DFT results

GaRhF6 [R-3, #148] by DFT-r2SCAN -> calculated smallest direct gap 2.245 eV
Cs2SiS3 [C2/m], -2.25% uniaxial strain along [010], other dimensions held by DFT-HSE06 -> calculated smallest direct gap 4.073 eV
Na3Nb2BiO9 [P-3m1, #164] by B3PW91 -> calculated smallest direct gap 3.889 eV
SiGeO4 [P1, #1] by DFT-HSE06 -> calculated smallest direct gap 6.488 eV